We ran r²SCAN on Ti5MoIr6 (Immm) and found that its elastic tensor component C11 is 381 GPa, its elastic tensor component C12 is 182 GPa, its elastic tensor component C13 is 201 GPa, its elastic tensor component C22 is 415 GPa, its elastic tensor component C23 is 191 GPa and its elastic tensor component C33 is 375 GPa.
When Hf3NiAl2C (Fd-3m) is calculated with r²SCAN, the elastic tensor component C11 is 318 GPa, the elastic tensor component C12 is 90.4 GPa and the elastic tensor component C44 is 122 GPa.